Formula	Space group	Method	Result
Hf2Zr2O	P4/mmm	DFT-r2SCAN	average net Bader charge per Hf atom 0.08 e; average net Bader charge per Zr atom 0.70 e; average net Bader charge per O atom -1.55 e
Ca3USc2As6	C2/m	DFT-r2SCAN	me*[010] 12 mₑ; effective electron mass at 3° to the a direction 16 mₑ; me* at 3° from the ab-plane normal 21 mₑ